| crystal | symmetry | case | functional | remark | surface energy [J/m2] |
|---|---|---|---|---|---|
| tetragonal NaS4Y | P4/nbm, #125 | (110) surface plane | r2SCAN+rVV10 | - | 0.62 |
| Ta7Mo5 | Cmmm | (201) surface | DFT (r2SCAN) | - | 2.82 |
| rhombohedral Ca2GaNi16 | R3m, #160 | (11-20) surface plane | DFT (r2SCAN) | - | 1.82 |
| MoSi2-type Ti2Zn | I4/mmm | (110) surface | DFT (r2SCAN) | - | 2.09 |
| orthorhombic Ag6NdZn6 | Immm, #71 | (010) surface plane | DFT (r2SCAN) | - | 1.03 |
| Ca2PO3N | Pnma | (111) surface | r2SCAN+rVV10 | perhaps lowered by a distortion | 1.23 |
| orthorhombic K2O4TiZn | Pca2_1, #29 | (101) surface plane | DFT (r2SCAN) | perhaps lowered by a distortion | 0.66 |
| orthorhombic Ho3Tl5 | Cmcm, #63 | (001) surface plane | DFT (r2SCAN) | - | 0.84 |
| trigonal Sb2SnTe3 | P3m1, #156 | (11-20) surface plane | r2SCAN+rVV10 | - | 0.52 |
| t-LaO4V | - | (310) surface plane | DFT (r2SCAN) | - | 0.66 |
| monoclinic CsSe3Te | P2_1/c, #14 | (100) surface plane | r2SCAN+rVV10 | - | 0.36 |
| LaPdIn2 | Cmcm | (130) surface | DFT (r2SCAN) | - | 0.88 |
| monoclinic CuMg2O8V2 | P2_1/c, #14 | (10-1) surface plane | r2SCAN+U+rVV10 | - | 1.12 |
| tetragonal Ag3Al8Cu4Te16Tl | I-4, #82 | (114) surface plane | DFT (r2SCAN) | - | 0.30 |
| PtS | P42/m | (120) surface | DFT (r2SCAN) | - | 1.09 |
| orthorhombic B4TaW3 | Pmm2, #25 | (001) surface plane | DFT (r2SCAN) | - | 2.82 |
| tetragonal HoIn6Ni4 | I-42m, #121 | (100) surface plane, non-spin-polarized | DFT (r2SCAN) | - | 1.30 |
| orthorhombic SeZr2 | Pnnm, #58 | (100) surface plane | r2SCAN+rVV10 | - | 1.40 |
| tetragonal GaGe3La2Pd4 | P4mm, #99 | (102) surface plane | DFT (r2SCAN) | - | 1.10 |
| triclinic Cd8CuSb15 | P1, #1 | (10-2) surface plane | r2SCAN+rVV10 | may be polar | 0.47 |
| rhombohedral CuPt3Y2 | R-3m, #166 | (21-31) surface plane | DFT (r2SCAN) | - | 1.57 |
| KZrS2 | R-3m | (0001) surface | DFT (r2SCAN) | - | 0.54 |
| cubic Cu7Hf6Zn16 | Fm-3m, #225 | (100) surface plane | DFT (r2SCAN) | - | 1.65 |
| orthorhombic GeSiZr3 | Cmmm, #65 | (210) surface plane | DFT (r2SCAN) | - | 2.05 |